Relaxed structures from a DFT study of Ga on Si's site near the interface of SiO2 on the polar faces of Al0.25Ga0.75N

They can include metastable forms and reference structures, such as a clean host or a free molecule. Learned potentials proposed many of the starting structures, and made any amorphous part.

A periodic cell (Al20Ga60H6N75O73Si32, charge -1), relaxed in r2SCAN:
266
Lattice="11.4786 0 0 -0.4415 11.4701 0 0.8757 -0.6175 24.9292" pbc="T T T"
N 8.554 7.175 0.508
N 2.328 8.763 0.606
N 9.422 4.112 0.665
N 6.265 4.907 0.733
N 3.311 5.736 0.721
N 0.178 6.411 0.73
N 5.444 7.946 0.651
N 7.236 1.871 0.831
N 1.06 3.371 0.843
N 7.791 10.343 0.831
N 4.597 11.004 0.813
N 1.941 0.41 0.88
N 10.429 1.095 0.928
N 4.145 2.662 0.936
N 10.772 9.54 0.862
Ga 8.064 5.39 1.238
Al 1.097 10.039 1.24
Ga 6.744 0.054 1.339
Ga 11.168 4.664 1.337
Al 5.05 6.212 1.34
Ga 1.927 7.016 1.345
Ga 10.33 7.693 1.258
Ga 7.202 8.511 1.28
Ga 4.118 9.259 1.274
Ga 3.789 0.807 1.378
Ga 9.033 2.344 1.374
Ga 5.928 3.164 1.448
Ga 2.823 3.967 1.399
Al 9.505 10.828 1.438
Al 0.649 1.627 1.456
N 8.06 5.435 3.235
N 10.3 7.705 3.238
N 1.117 9.977 3.215
N 6.809 0.083 3.325
N 0.647 1.632 3.326
N 8.993 2.385 3.33
N 2.831 3.992 3.349
N 11.186 4.667 3.29
N 5.028 6.209 3.27
N 1.978 6.984 3.319
N 7.18 8.475 3.254
N 4.125 9.184 3.315
N 9.462 10.777 3.314
N 3.732 0.862 3.356
N 5.931 3.196 3.384
Ga 1.963 0.31 3.89
Ga 10.343 1.11 3.918
Ga 4.146 2.653 3.945
Ga 1.058 3.422 3.939
Ga 9.407 4.187 3.912
Al 6.337 4.964 3.897
Al 3.289 5.736 3.912
Ga 0.174 6.456 3.893
Ga 8.53 7.214 3.882
Al 5.447 7.971 3.881
Al 2.393 8.748 3.901
Ga 10.81 9.493 3.862
Ga 7.677 10.264 3.913
Ga 4.595 11.001 3.899
Ga 7.226 1.862 3.954
N 1.946 0.329 5.846
N 6.344 4.96 5.809
N 3.254 5.742 5.825
N 8.537 7.231 5.85
N 5.441 8.005 5.802
N 2.409 8.724 5.841
N 10.785 9.5 5.823
N 10.331 1.102 5.865
N 7.206 1.833 5.905
N 4.134 2.648 5.898
N 1.012 3.434 5.881
N 9.456 4.199 5.871
N 0.195 6.432 5.873
N 7.639 10.294 5.886
N 4.616 10.998 5.898
Al 1.94 6.966 6.424
Al 4.158 9.243 6.44
Ga 9.444 10.769 6.446
Al 6.778 0.077 6.474
Ga 3.718 0.829 6.466
Ga 0.628 1.613 6.469
Ga 8.992 2.386 6.451
Ga 5.916 3.179 6.486
Ga 2.796 3.947 6.458
Al 11.195 4.679 6.455
Ga 8.095 5.45 6.509
Ga 5.032 6.23 6.503
Ga 10.314 7.73 6.456
Ga 7.195 8.493 6.499
Ga 1.066 10.019 6.457
N 11.191 4.65 8.347
N 1.94 6.942 8.337
N 6.774 0.098 8.383
N 3.682 0.874 8.441
N 0.657 1.569 8.421
N 8.987 2.376 8.379
N 2.818 3.905 8.402
N 10.285 7.757 8.413
N 4.193 9.218 8.369
N 1.074 10.081 8.43
N 9.449 10.758 8.395
N 5.878 3.219 8.452
N 8.047 5.433 8.476
N 5.075 6.232 8.509
N 7.148 8.47 8.475
Al 4.128 2.664 8.938
Ga 0.124 6.447 8.939
Ga 2.393 8.748 8.902
Al 1.962 0.357 9.037
Ga 10.319 1.095 8.969
Ga 7.218 1.898 9.023
Ga 1.041 3.378 9.044
Ga 9.424 4.153 9.025
Ga 3.29 5.668 9.032
Ga 7.666 10.272 9.002
Ga 4.574 11.029 9.014
Al 6.332 4.94 9.14
Ga 8.524 7.229 9.11
Al 5.435 7.995 9.15
Ga 10.788 9.522 9.068
N 4.092 2.715 10.782
N 2.369 8.674 10.84
N 10.304 1.112 10.88
N 9.439 4.093 10.944
N 0.158 6.475 10.87
N 7.696 10.281 10.931
N 1.985 0.372 10.996
N 7.263 1.905 10.979
N 0.999 3.293 10.998
N 3.213 5.708 11.027
N 4.538 11.009 11.022
N 6.321 4.925 11.111
N 8.541 7.235 11.06
N 10.832 9.562 11.077
Al 1.884 6.941 11.159
N 5.35 8.068 11.152
Ga 6.798 0.107 11.533
Ga 3.793 0.98 11.462
Ga 11.206 4.662 11.529
Ga 9.442 10.82 11.506
Al 0.55 1.521 11.571
Al 9.025 2.356 11.566
Ga 5.828 3.074 11.583
Al 3.946 9.318 11.646
Ga 1.183 10.03 11.569
Ga 2.757 3.879 11.662
Ga 8.167 5.399 11.672
Ga 10.338 7.727 11.745
Ga 7.223 8.533 11.703
Ga 4.979 6.209 11.812
O 5.105 2.02 13.05
O 2.643 9.709 13.093
O 11.7 0.912 13.184
H 2.809 3.783 13.182
O 6.943 -0.055 13.307
O 9.315 2.114 13.261
O 11.39 5.133 13.272
H 10.543 7.845 13.26
O 8.695 5.262 13.395
O 7.497 8.915 13.479
O 4.978 6.072 13.649
O 9.065 11.025 13.825
Si 10.29 1.056 13.981
Si 7.477 10.408 14.075
Si 10.087 5.238 14.2
Si 5.224 2.32 14.651
O 3.305 7.741 14.71
Si 2.98 9.312 14.679
O 6.392 3.465 14.793
O 4.334 10.151 14.865
Si 4.155 6.382 15
O 3.746 2.749 15.156
O 10.158 4.001 15.236
O 10.105 6.548 15.194
O 3 5.261 15.273
O 10.65 1.463 15.505
O 5.648 1.078 15.58
O 6.851 10.461 15.589
O 1.167 3.257 15.696
Si 2.701 3.772 15.841
O 1.844 9.601 15.792
O 7.764 5.589 15.924
Si 5.318 10.966 15.854
Si 11.082 2.958 16.018
Si 7.135 4.079 16.102
Si 8.952 6.67 16.304
O 5.068 6.574 16.371
O 8.603 8.264 16.504
O 10.873 9.66 16.6
O 8.15 3.001 16.758
Si 0.921 9.438 17.13
O 5.949 4.265 17.197
Si 9.438 9.401 17.319
O 4.722 10.644 17.32
O 2.993 3.793 17.411
O 10.643 3.063 17.588
O 8.602 10.77 17.589
Si 5.601 5.762 17.711
O 9.474 6.208 17.769
O 1.05 7.986 17.878
Si 9.089 2.968 18.092
O 1.333 10.602 18.198
O 6.933 6.28 18.537
Si 3.102 4.642 18.762
O 4.389 5.634 18.763
O 9.823 8.919 18.821
Si 5.274 -0.34 18.865
Si 8.417 0.057 18.899
O 8.906 1.585 18.892
O 1.804 5.597 18.913
O 6.835 0.01 18.989
Si 8.452 5.788 18.96
O 4.424 1.02 19.12
O 8.602 4.171 19.075
Si 1.379 7.123 19.24
Si 1.559 -0.332 19.731
O 4.366 9.873 19.789
O 1.998 1.208 19.939
O 3.278 3.488 19.865
O 2.63 7.854 19.946
Si 3.468 1.903 20.118
O 11.04 10.944 20.116
Si 9.857 9.851 20.157
O 8.487 10.716 20.23
O 8.955 6.475 20.328
O 11.592 6.979 20.255
Si 3.193 9.175 20.692
O 1.982 10.253 20.761
Si 10.22 7.16 21.083
O 9.983 8.753 21.31
O 4.139 1.887 21.577
O 6.029 0.097 21.682
O 3.633 8.804 22.182
O 6.276 8.446 22.265
Ga 6.406 10.174 22.381
Si 5.246 1.215 22.546
O 10.238 6.545 22.606
O 5.473 4.785 23.184
O 1.628 7.251 23.229
O 6.224 2.224 23.331
O 8.815 3.845 23.289
O 11.485 4.263 23.267
O 7.626 6.056 23.345
O 1.699 0.685 23.439
O 10.392 1.823 23.361
O 2.756 4.599 23.388
O 7.732 10.795 23.425
O 4.317 0.361 23.623
O 4.226 6.888 23.555
Ga 6.177 7.232 23.576
Si 2.928 8.157 23.578
O 8.639 8.299 23.595
O 10.34 10.292 23.615
Ga 7.041 3.969 23.677
Ga 1.198 5.544 23.692
Si 9.045 6.74 23.702
Si 10.26 3.365 23.769
Ga 11.435 0.49 23.888
Si 4.119 5.246 23.866
O 2.155 9.665 23.864
Si 2.868 -0.222 24.042
Si 8.863 9.83 24.009
H 8.065 1.246 24.736
H 1.972 2.759 24.747
H 5.143 2.067 24.848
H 11.619 8.985 24.768

A periodic cell (Al20Ga60H6N75O73Si32, charge +1), relaxed in r2SCAN:
266
Lattice="11.4786 0 0 -0.4415 11.4701 0 0.8757 -0.6175 24.9292" pbc="T T T"
N 8.545 7.177 0.493
N 2.295 8.78 0.628
N 4.62 10.999 0.558
N 9.408 4.105 0.671
N 6.255 4.904 0.744
N 0.165 6.403 0.724
N 5.419 7.885 0.707
N 7.227 1.869 0.844
N 1.04 3.345 0.846
N 3.273 5.708 0.758
N 7.782 10.278 0.85
N 1.895 0.366 0.884
N 10.393 1.071 0.934
N 10.777 9.528 0.867
N 4.146 2.67 0.963
Ga 8.055 5.389 1.239
Ga 4.106 9.231 1.243
Ga 6.78 0.043 1.324
Ga 3.763 0.81 1.3
Ga 11.157 4.649 1.334
Ga 10.314 7.685 1.258
Ga 7.19 8.463 1.297
Al 1.073 10.022 1.32
Ga 9.024 2.338 1.389
Ga 2.791 3.941 1.431
Al 5.021 6.169 1.389
Ga 1.903 7.014 1.363
Al 9.49 10.797 1.439
Al 0.614 1.606 1.458
Ga 5.93 3.165 1.465
N 8.051 5.426 3.238
N 10.29 7.696 3.24
N 1.102 9.966 3.249
N 6.78 0.063 3.289
N 3.74 0.829 3.286
N 0.636 1.618 3.328
N 8.987 2.372 3.341
N 11.179 4.662 3.29
N 5.01 6.189 3.299
N 1.97 6.979 3.329
N 7.169 8.454 3.265
N 4.122 9.202 3.264
N 9.45 10.763 3.318
N 5.928 3.186 3.394
N 2.816 3.971 3.368
Ga 1.965 0.305 3.887
Ga 10.335 1.091 3.928
Ga 4.141 2.629 3.932
Ga 1.043 3.407 3.949
Ga 9.399 4.178 3.917
Al 6.331 4.952 3.916
Al 3.274 5.717 3.932
Ga 0.165 6.45 3.904
Ga 8.524 7.2 3.894
Al 5.433 7.962 3.878
Al 2.393 8.742 3.907
Ga 10.793 9.479 3.882
Ga 7.663 10.245 3.909
Ga 4.584 10.994 3.923
Ga 7.216 1.847 3.952
N 1.949 0.328 5.839
N 6.339 4.953 5.82
N 3.244 5.734 5.835
N 5.426 8.005 5.797
N 2.412 8.723 5.839
N 10.78 9.496 5.835
N 10.328 1.093 5.87
N 7.202 1.819 5.899
N 4.128 2.632 5.883
N 1.004 3.426 5.886
N 9.452 4.193 5.874
N 0.19 6.431 5.878
N 8.533 7.226 5.858
N 7.631 10.29 5.879
N 4.609 10.993 5.896
Al 1.938 6.965 6.433
Al 6.774 0.07 6.485
Ga 3.713 0.827 6.481
Ga 0.625 1.606 6.477
Ga 8.988 2.377 6.454
Ga 5.909 3.168 6.485
Ga 2.795 3.937 6.459
Al 11.192 4.676 6.461
Ga 8.089 5.443 6.516
Ga 5.025 6.227 6.509
Ga 10.309 7.726 6.469
Ga 7.184 8.488 6.5
Al 4.153 9.239 6.459
Ga 1.066 10.017 6.464
Ga 9.435 10.762 6.454
N 1.938 6.947 8.342
N 6.773 0.095 8.387
N 3.682 0.875 8.443
N 0.657 1.567 8.426
N 8.987 2.373 8.38
N 5.876 3.214 8.447
N 2.819 3.905 8.401
N 11.192 4.655 8.352
N 10.285 7.763 8.424
N 4.19 9.22 8.378
N 1.074 10.084 8.435
N 9.448 10.757 8.398
N 8.046 5.432 8.477
N 5.072 6.233 8.51
N 7.145 8.47 8.475
Al 4.129 2.662 8.946
Ga 0.13 6.452 8.944
Ga 2.392 8.751 8.924
Ga 10.319 1.091 8.983
Ga 7.217 1.897 9.027
Ga 1.044 3.377 9.042
Ga 9.426 4.153 9.026
Ga 3.287 5.671 9.038
Ga 7.67 10.271 9.014
Ga 4.571 11.031 9.031
Al 1.967 0.358 9.055
Al 6.328 4.938 9.14
Ga 8.524 7.228 9.108
Ga 10.791 9.53 9.088
Al 5.431 7.996 9.16
N 4.09 2.725 10.788
N 10.306 1.113 10.888
N 9.444 4.098 10.942
N 0.154 6.492 10.875
N 2.369 8.681 10.859
N 7.704 10.285 10.932
N 1.996 0.386 11.006
N 7.264 1.91 10.977
N 0.995 3.306 10.994
N 3.211 5.714 11.031
N 4.54 11.019 11.025
N 6.323 4.927 11.106
N 8.54 7.242 11.056
N 10.838 9.579 11.102
Al 1.884 6.951 11.189
N 5.352 8.075 11.154
Ga 6.798 0.11 11.529
Ga 3.807 0.994 11.505
Ga 11.206 4.671 11.531
Al 0.557 1.531 11.573
Al 9.024 2.361 11.572
Ga 5.831 3.079 11.591
Ga 1.198 10.049 11.603
Ga 9.436 10.83 11.571
Ga 2.758 3.889 11.656
Ga 8.158 5.403 11.672
Ga 10.333 7.737 11.734
Ga 7.218 8.539 11.703
Al 3.95 9.331 11.665
Ga 4.982 6.216 11.818
O 5.104 2.002 13.04
O 2.664 9.754 13.1
O 11.718 0.939 13.187
H 2.773 3.775 13.182
O 6.953 -0.062 13.297
O 9.324 2.137 13.263
O 11.403 5.166 13.262
H 10.501 7.863 13.266
O 8.715 5.262 13.381
O 7.537 8.918 13.466
O 5.002 6.066 13.643
O 9.091 11.041 13.758
Si 10.308 1.085 13.98
Si 7.501 10.412 14.059
Si 10.104 5.254 14.202
Si 5.235 2.316 14.648
O 3.31 7.743 14.65
Si 2.998 9.319 14.685
O 6.408 3.46 14.774
O 4.365 10.129 14.895
Si 4.162 6.392 14.985
O 3.755 2.757 15.133
O 10.181 4.02 15.228
O 3.008 5.267 15.244
O 10.108 6.578 15.172
O 10.652 1.478 15.506
O 5.657 1.07 15.569
O 6.901 10.476 15.57
O 1.182 3.262 15.68
Si 2.713 3.781 15.825
O 1.852 9.592 15.787
O 7.777 5.608 15.894
Si 5.365 10.964 15.855
Si 11.1 2.973 16.02
Si 7.148 4.095 16.082
Si 8.955 6.697 16.296
O 5.066 6.599 16.354
O 8.619 8.289 16.5
O 10.878 9.7 16.613
O 8.168 3.029 16.744
Si 0.925 9.432 17.127
O 5.956 4.291 17.167
Si 9.44 9.427 17.336
O 4.846 10.635 17.34
O 3.014 3.81 17.391
O 10.661 3.099 17.582
O 8.578 10.776 17.614
Si 5.613 5.786 17.691
O 9.486 6.224 17.752
O 1.028 7.961 17.842
Si 9.105 2.994 18.083
O 1.387 10.559 18.215
O 6.947 6.303 18.516
Si 3.127 4.655 18.744
O 4.407 5.656 18.75
O 9.844 8.934 18.83
Si 5.345 -0.338 18.879
Si 8.453 0.088 18.944
O 8.944 1.614 18.882
O 1.826 5.601 18.915
Si 8.464 5.807 18.945
O 6.871 0.079 19.111
O 4.443 0.997 19.092
O 8.61 4.193 19.067
Si 1.382 7.126 19.211
Si 1.621 -0.338 19.733
O 3.322 3.492 19.837
O 4.447 9.861 19.788
O 2.014 1.22 19.892
O 2.625 7.9 19.891
Si 3.486 1.901 20.06
Si 9.899 9.864 20.169
O 11.127 10.903 20.16
O 8.966 6.488 20.321
O 11.616 6.975 20.255
O 8.585 10.783 20.25
Si 3.251 9.184 20.645
O 2.099 10.313 20.784
Si 10.238 7.17 21.066
O 10.008 8.754 21.318
O 4.146 1.867 21.528
O 5.923 -0.045 22.097
O 3.665 8.688 22.135
Si 5.167 1.269 22.603
O 10.255 6.557 22.606
O 6.015 8.626 22.819
O 6.125 2.342 23.341
O 8.796 3.819 23.288
O 11.467 4.237 23.274
O 5.492 4.959 23.268
O 7.655 6.034 23.313
O 1.576 7.265 23.25
O 1.604 0.655 23.436
O 10.337 1.803 23.379
O 2.725 4.552 23.4
O 8.557 8.293 23.545
Ga 5.97 10.331 23.452
O 4.11 6.862 23.622
Si 2.912 8.141 23.569
O 10.32 10.232 23.642
O 7.724 10.852 23.574
Ga 7.036 3.995 23.685
Ga 1.169 5.532 23.672
Si 9.05 6.757 23.678
Ga 6.113 7.033 23.661
O 4.171 0.589 23.762
Si 10.236 3.348 23.776
O 2.243 9.688 23.762
Ga 11.355 0.45 23.882
Si 4.052 5.23 23.919
Si 2.794 -0.202 24.046
Si 8.829 9.803 24.013
H 8.092 1.245 24.748
H 1.961 2.735 24.75
H 11.633 8.973 24.771
H 5.132 2.128 24.876

A periodic cell (Al20Ga60H6N75O73Si32, charge +3), relaxed in r2SCAN:
266
Lattice="11.4786 0 0 -0.4415 11.4701 0 0.8757 -0.6175 24.9292" pbc="T T T"
N 8.529 7.18 0.484
N 4.61 10.99 0.546
N 2.283 8.78 0.617
N 9.395 4.105 0.663
N 6.245 4.901 0.734
N 3.26 5.706 0.748
N 0.152 6.404 0.712
N 5.405 7.882 0.687
N 7.216 1.865 0.835
N 1.029 3.343 0.838
N 7.768 10.271 0.84
N 1.887 0.36 0.874
N 10.382 1.067 0.925
N 10.767 9.524 0.863
N 4.134 2.665 0.953
Ga 8.044 5.39 1.23
Ga 10.299 7.684 1.248
Ga 4.1 9.226 1.238
Ga 6.771 0.04 1.313
Ga 3.755 0.805 1.288
Ga 11.147 4.648 1.32
Ga 7.175 8.458 1.287
Al 1.059 10.021 1.321
Al 0.605 1.604 1.445
Ga 9.014 2.336 1.375
Ga 2.78 3.937 1.421
Al 5.009 6.165 1.378
Ga 1.891 7.006 1.355
Al 9.477 10.792 1.426
Ga 5.919 3.161 1.453
N 8.044 5.424 3.23
N 10.281 7.695 3.233
N 1.094 9.964 3.246
N 6.77 0.059 3.28
N 3.731 0.825 3.277
N 0.627 1.614 3.321
N 8.98 2.37 3.333
N 11.172 4.663 3.282
N 5.002 6.186 3.289
N 1.96 6.978 3.32
N 7.159 8.451 3.257
N 4.112 9.199 3.254
N 9.439 10.761 3.311
N 5.92 3.182 3.384
N 2.808 3.968 3.361
Ga 1.958 0.302 3.882
Ga 10.327 1.087 3.921
Ga 7.208 1.842 3.941
Ga 4.134 2.625 3.923
Ga 1.036 3.405 3.94
Ga 9.392 4.176 3.906
Al 6.322 4.95 3.907
Al 3.267 5.715 3.925
Ga 0.158 6.45 3.898
Ga 8.516 7.198 3.886
Al 5.424 7.957 3.873
Al 2.385 8.739 3.904
Ga 10.785 9.477 3.876
Ga 7.654 10.24 3.902
Ga 4.575 10.988 3.916
N 1.941 0.328 5.836
N 6.332 4.951 5.813
N 3.236 5.734 5.83
N 5.418 8.004 5.793
N 2.404 8.723 5.836
N 10.773 9.497 5.831
N 10.321 1.091 5.867
N 7.196 1.818 5.89
N 4.121 2.63 5.876
N 0.997 3.425 5.882
N 9.446 4.192 5.867
N 0.182 6.433 5.875
N 8.527 7.227 5.853
N 7.625 10.288 5.873
N 4.6 10.992 5.889
Ga 8.979 2.378 6.447
Al 1.932 6.966 6.429
Al 6.766 0.068 6.478
Ga 3.708 0.827 6.478
Ga 0.619 1.606 6.473
Ga 5.902 3.167 6.476
Ga 2.792 3.937 6.45
Al 11.186 4.679 6.454
Ga 8.08 5.444 6.506
Ga 5.017 6.226 6.504
Ga 10.302 7.727 6.464
Ga 7.174 8.487 6.495
Al 4.144 9.238 6.458
Ga 1.059 10.016 6.464
Ga 9.427 10.761 6.451
N 1.933 6.949 8.342
N 6.77 0.092 8.383
N 3.679 0.876 8.439
N 0.652 1.567 8.424
N 8.983 2.373 8.376
N 5.872 3.211 8.44
N 2.815 3.905 8.398
N 11.188 4.659 8.351
N 10.281 7.768 8.425
N 4.184 9.22 8.377
N 1.068 10.084 8.436
N 9.444 10.757 8.397
N 8.043 5.433 8.469
N 5.067 6.232 8.506
N 7.14 8.47 8.471
Al 4.127 2.659 8.942
Ga 0.13 6.455 8.94
Ga 2.388 8.753 8.932
Ga 10.317 1.089 8.984
Ga 7.213 1.892 9.023
Ga 1.043 3.376 9.031
Ga 9.421 4.154 9.018
Ga 3.283 5.673 9.035
Ga 7.668 10.271 9.016
Ga 4.566 11.029 9.033
Al 1.966 0.357 9.058
Al 6.323 4.935 9.132
Ga 8.52 7.229 9.1
Ga 10.792 9.534 9.095
Al 5.424 7.996 9.161
N 4.082 2.731 10.79
N 10.302 1.113 10.887
N 9.443 4.097 10.936
N 0.143 6.503 10.876
N 2.364 8.685 10.867
N 7.704 10.286 10.933
N 1.998 0.392 11.006
N 7.261 1.91 10.972
N 0.988 3.308 10.987
N 3.204 5.715 11.032
N 4.537 11.022 11.023
N 6.322 4.924 11.097
N 8.531 7.246 11.052
N 10.836 9.587 11.116
Al 1.879 6.958 11.206
N 5.347 8.076 11.154
Ga 6.789 0.112 11.53
Ga 3.808 0.997 11.524
Ga 11.202 4.675 11.524
Al 0.556 1.529 11.574
Al 9.018 2.36 11.578
Ga 5.83 3.081 11.594
Ga 2.755 3.895 11.638
Ga 1.203 10.061 11.628
Ga 9.428 10.835 11.601
Ga 8.144 5.409 11.666
Ga 10.321 7.745 11.723
Ga 7.204 8.546 11.709
Al 3.945 9.337 11.674
Ga 4.981 6.22 11.817
O 5.103 1.99 13.029
O 2.657 9.785 13.099
O 11.72 0.93 13.181
H 2.724 3.773 13.177
O 6.965 -0.055 13.293
O 9.336 2.143 13.262
O 11.421 5.165 13.25
H 10.443 7.869 13.271
O 8.74 5.246 13.361
O 7.54 8.926 13.466
O 5.022 6.037 13.632
O 9.096 11.045 13.749
Si 10.317 1.09 13.985
Si 7.505 10.419 14.07
Si 10.126 5.25 14.198
Si 5.24 2.317 14.642
O 3.334 7.745 14.57
Si 3.014 9.319 14.678
O 6.424 3.449 14.751
O 4.388 10.121 14.875
Si 4.17 6.395 14.962
O 3.759 2.783 15.101
O 10.122 6.587 15.145
O 10.201 4.023 15.224
O 3.002 5.282 15.213
O 10.664 1.483 15.506
O 5.639 1.069 15.567
O 6.907 10.493 15.576
O 1.194 3.266 15.675
Si 2.72 3.8 15.815
O 1.895 9.564 15.806
O 7.796 5.615 15.854
Si 5.363 10.963 15.857
Si 11.117 2.975 16.027
Si 7.16 4.1 16.059
O 5.064 6.615 16.332
Si 8.965 6.706 16.28
O 8.649 8.3 16.481
O 10.927 9.675 16.623
O 8.182 3.041 16.726
O 5.964 4.312 17.133
Si 0.971 9.42 17.15
Si 9.48 9.425 17.333
O 4.834 10.623 17.335
O 3.031 3.845 17.376
O 10.669 3.111 17.58
O 8.629 10.783 17.598
Si 5.628 5.804 17.668
O 9.502 6.223 17.729
O 1.093 7.964 17.89
Si 9.108 3.003 18.073
O 1.428 10.558 18.226
O 6.968 6.322 18.48
Si 3.16 4.667 18.743
O 4.433 5.675 18.738
O 9.865 8.927 18.831
Si 5.371 -0.355 18.875
Si 8.483 0.087 18.923
O 8.946 1.622 18.866
Si 8.477 5.814 18.927
O 1.86 5.602 18.962
O 6.9 0.048 19.079
O 4.473 0.978 19.111
O 8.61 4.202 19.053
Si 1.42 7.125 19.261
Si 1.651 -0.336 19.74
O 3.374 3.487 19.813
O 4.49 9.842 19.799
O 2.031 1.227 19.884
Si 3.505 1.898 20.048
O 2.653 7.885 19.992
Si 9.92 9.863 20.167
O 8.618 10.799 20.238
O 11.167 10.88 20.18
O 8.98 6.491 20.306
O 11.635 6.979 20.282
Si 3.29 9.2 20.669
O 2.151 10.338 20.8
Si 10.242 7.175 21.062
O 10.001 8.755 21.323
O 4.133 1.87 21.534
O 5.938 -0.034 22.082
O 3.718 8.779 22.213
Si 5.159 1.27 22.593
O 10.25 6.563 22.609
O 5.971 8.616 22.778
O 1.583 7.265 23.242
O 6.114 2.338 23.341
O 8.782 3.8 23.269
O 11.453 4.234 23.267
O 5.479 4.958 23.259
O 7.647 6.019 23.303
O 1.596 0.663 23.435
O 10.323 1.796 23.384
O 2.709 4.545 23.392
Ga 5.95 10.331 23.445
O 8.508 8.287 23.529
Ga 1.157 5.533 23.648
O 4.097 6.857 23.607
Ga 6.098 7.012 23.641
Si 2.907 8.139 23.611
O 10.306 10.219 23.644
O 7.703 10.843 23.563
O 4.177 0.552 23.744
Ga 7.026 3.995 23.673
Si 9.037 6.758 23.667
Si 10.224 3.343 23.767
O 2.199 9.68 23.76
Ga 11.347 0.437 23.861
Si 4.036 5.223 23.908
Si 2.782 -0.206 24.034
Si 8.809 9.794 24.001
H 8.082 1.241 24.739
H 1.95 2.735 24.741
H 11.626 8.97 24.767
H 5.124 2.123 24.867
